DFT results

BaPSe₃ [P2₁/c] was studied in PBE+D3 (remark: doubtful: it includes the strain energy of another functional's geometry), where its formation energy from the elements equals -1.1 eV per atom. CuGaI₂Br₂ [C2/m] was studied in PET-OMAD-S (machine-learned potential) (remark: doubtful: it includes the strain energy of another functional's geometry), where its formation energy from the elements equals -0.5 eV per atom.